[HSE06 on r2SCAN geometries] amorphous GaZnO_x (Ga/Zn = 1/5), O atom (bonded to 1 Ga and 3 Zn at 1.85 to 2.22 Å), melt-quench model no. 3, without defects (remark: such values missed their lab check; a learned potential made the glass): nuclear quadrupole coupling constant C_Q of ¹⁷O = 2.80 MHz
[r2SCAN+rVV10 on r2SCAN geometries] (100) surface of TiN, initially bare, with 8.4 oxygen atoms added per square nanometer, recoil ejection of Ti from the surface, out-of-plane outward kick to Ti, surface bonds 1 Ti-N and 4 Ti-O, 0.25 Å below the highest atom, 0.71 nm² cell, T 0 K (remark: not checked against measurements; the free atom's calculated spin isn't the real one's): energy to remove a neutral Ti atom to infinity without relaxation = 18.56 eV
[RPBE on r2SCAN geometries] Si(100)-(2×1), with one F on each dimer atom, one impact of a neutral 50 eV Ar atom, incident along the normal, on a line that passes 1.28 Å from F 1.5 Å above the top and 1.26 Å from Si at the top, slab at 0 K, at the moment of the greatest force on the projectile (remark: not checked against measurements; one trajectory, not a mean): relative potential energy (reference: substrate at rest, projectile far from the surface) = 19.91 eV
[B3LYP-D4/C-PCM] the fourth transition state in the aqueous cleavage of the Si-O bond of SiF3-OSiH3 (a cluster model of SiO2) by F⁻, 2 further explicit waters, etchant at 1 mol/L, associative path; at this point: Si-O breaks: d(Si–O) for the bond to the leaving group = 2.681 Å, imaginary frequency magnitude = 61 cm⁻¹
[r2SCAN+rVV10] hydroxylated bixbyite Y₂O₃(111) surface with 3.1 bridging OH/nm², band of the antisymmetric deformation of CH3 bonded to Si (6 modes per cell) at the reacting site after the step O-H* + SiMe3(NMe2) → O-SiMe3* + HNMe2, in-plane cell area of 1.9 nm² (remark: not checked against measurements; the product may have lower forms): infrared intensity per cell for polarization perpendicular to the surface = 7.7 km/mol
[r²SCAN] NbN (Fm-3m), in uniaxial strain normal to (111), lateral lattice held (remark: in r2SCAN the structure is unstable, or nearly so, even before it's strained): ΔV/V0 at 1.2% tensile strain = 1.2 %, ΔV/V0 at 3% tensile strain = 3.0 %, ΔV/V0 at 6% tensile strain = 6.0 %, ΔV/V0 at 9% tensile strain = 9.0 %, ΔV/V0 at 12% tensile strain = 12.0 %, ΔV/V0 at 15% tensile strain = 15.0 %
[a collision-limit estimate on ωB97M(2)//PBE0-D3(BJ)] gas-phase reaction Nb(SiH3)F4 → NbF4 + SiH3 (remark: not checked against measurements): upper limit of log10 k∞ (k∞ in s⁻¹) at 200 °C = -1.5, upper limit of log10 k∞ (k∞ in s⁻¹) at 300 °C = 1.9, upper limit of log10 k∞ (k∞ in s⁻¹) at 400 °C = 4.3
[harmonic transition-state theory on RPBE//rev-vdW-DF2] reaction Ru(PhEt)(chd)* → Ru(cyclo[CH2CHCHCHCHCH])(PhEt)* + H* on Ru(10-15) precovered with 1.2 PhEt per nm², 1.69 nm² cell, PhEt: ethylbenzene, chd: 1,3-cyclohexadiene (remark: an adsorbate's ring lies on the surface, and has nearly left its metal; may be too fast, as any rise to the separated fragments isn't counted): log10 kf(200 °C) in s⁻¹ = 7.9, log10 kf(300 °C) in s⁻¹ = 8.8, log10 kf(400 °C) in s⁻¹ = 9.4
[r²SCAN] CrSi₂ (P6₂22), C40 crystal, stretched in the [101̄0] direction, cell otherwise free to relax: separation of the chromium–silicon neighbours most extended by the load at 0% applied tensile strain = 2.525 Å, separation of the chromium–silicon neighbours most extended by the load at 1% applied tensile strain = 2.553 Å, separation of the chromium–silicon neighbours most extended by the load at 2.5% applied tensile strain = 2.597 Å, separation of the chromium–silicon neighbours most extended by the load at 5% applied tensile strain = 2.674 Å, separation of the chromium–silicon neighbours most extended by the load at 7.5% applied tensile strain = 2.755 Å, separation of the chromium–silicon neighbours most extended by the load at 10% applied tensile strain = 2.839 Å
[r2SCAN on r2SCAN+rVV10 geometries] uncovered (111) face of silver, Mo atom (in ClMoO2; bonded to 2 O and Cl, and to Ag of the surface) of the adsorbed product of the step MoO2Cl2 → MoO2Cl* + Cl*, θ = 0.87 nm⁻² (remark: the product may have lower forms): Bader charge on Mo in the ground state = 2.00 e, final-state Bader charge of Mo, including the core-hole charge = 1.56 e, adsorbate's uptake of Bader electrons in response to core ionisation (overstates the charge transfer) = 1.18
[HSE06] Al vacancy near the interface of SiO₂ on polar Al₀.₂₅Ga₀.₇₅N surfaces, interface 1 (SiO₂ against metal-polar (0001) Al₀.₂₅Ga₀.₇₅N), 5.8 Å into Al₀.₂₅Ga₀.₇₅N, bonded to 4 N (remark: one site in one model): net spin moment, q = -2 = 1 μ_B, shortest N-N distance across the vacancy in charge state -2 = 3.44 Å, highest Hirshfeld atomic spin density, on N, q = -2 = 0.75 μ_B
[r2SCAN+rVV10] clean MgO(100) slab, gain peak (mostly the umbrella of CH3 bonded to N) in the infrared difference spectrum (after less before, reacting groups only, field normal to the surface, 20 cm-1 line width) of the step SiMe3(NMe2) → SiMe3* + NMe2*, in-plane cell area of 1.4 nm² (remark: not checked against measurements; the product may have lower forms): gain in integrated IR intensity per cell, taken as that of one line of matching height = 8.0 km/mol
[rev-vdW-DF2] reaction Rh(CH2CHCH2)(CO)2* → Rh(CH2CHCH2)(CO)* + CO* on Si-terminated MnP-type RhSi(011) (axes b < a < c) precovered with 12.6 H per nm², in-plane cell area 1.58 nm² (remark: this method missed its lab check on clean surfaces' barriers; the layer rearranges into a higher form than its reference, and a lower one may exist; the surface itself rearranges; no saddle was found on the path): energy barrier of the proposed pathway from the adsorbed reactant = 1.13 eV
[r²SCAN] luzonite Ga3AlAs4 (P-43m), Hf on Al's site, an ordered alloy: number of unpaired electrons in the +1 charge state = 0.0, number of unpaired electrons in the 0 charge state = 1, m_loc(Hf), q = 0, PAW-sphere projection = 0.44 μ_B
[ωB97X-D3(BJ)] gas-phase reaction Ir(NH₂)F₅ + NH₃ → Ir(NH₂)₂F₄ + HF: length of the newly formed Ir–N bond in the first product = 1.94 Å, Mayer bond order (MBO) of the newly formed Ir–N bond in the first product = 1.05, partial atomic charge (Hirshfeld) on Ir in product 1 = 0.60 e, new H–F bond length in the second product = 0.93 Å, MBO of the newly formed H–F bond in product 2 = 0.97
[LAK on r2SCAN geometries] amorphous In-Ga-Zn-O (In:Ga:Zn = 5:1:6), Zn atom (bonded to 4 O; 3.71 Å from the defect) at an O vacancy (charge +2; the missing O was bonded to 1 In and 3 Zn; nearest metals Zn at 2.2 Å, In at 2.3 Å, Zn at 2.3 Å, Zn at 2.9 Å and Zn at 3.7 Å) (remark: such values missed their lab check; a learned potential made the glass; includes a lasting rearrangement of the glass): QCC C_Q for Zn-67 = -21.4 MHz